DFT results

ScNiGe3 (space group Cmmm), (131) surface by PET-MAD, on structures that it relaxed and DFT didn't (remark: on (131), next to Ni and Sc) → co-adsorption energy of neighbouring H$_{2}$S fragments from a machine-learning interatomic potential at its own optimised geometries -1.59 eV